rhombohedral Li2ZnSeS in R3m
functional: r2SCAN meta-GGA
total magnetic moment per atom: 0.00 μB/atom

CdGeS2 in R-3m
functional: HSE06+D3
V/N: 19.3 Å^3/atom

tetragonal Y5AsTe4 in I4/mmm
functional: r2SCAN+rVV10
V/N: 28.1 Å^3/atom

orthorhombic Gd3RuN4 in Pmmm
functional: r2SCAN meta-GGA
maximum local magnetic moment: 6.91 Bohr magnetons
Js: 2.11 T
magnitude of the spin polarisation P at the Fermi energy: 46 %
energetic preference for ferromagnetism over the lowest-lying alternative ordering: 9 meV per magnetic atom

TmYO2(O2) in Cm
functional: r2SCAN meta-GGA
V/N: 12.5 Å^3/atom

AgGaAl2Sb2Te2 in P-4m2
functional: HSE06 hybrid DFT
calculated direct band gap: 1.22 eV

monoclinic ZrSn3O8 in P2/m
functional: r2SCAN meta-GGA
formation enthalpy: -2.32 eV atom⁻¹

rhombohedral Y2Ir3Cu in R-3m
functional: r2SCAN meta-GGA
total magnetic moment per atom: 0.00 μB/atom